Computed values

Compound & Space group & Case & Method & Theoretical smallest direct gap [eV] & measured \\
\hline
tungstenite (tungsten disulfide) & P6$_{3}$/mmc & uniaxial [11$\bar{2}$0] strain of -2.25% & HSE06@PBE & 2.416 & unstrained WS2 (P63/mmc): smallest direct gap = 2.0 eV (300 K, A exciton transition energy, exciton binding not added) \\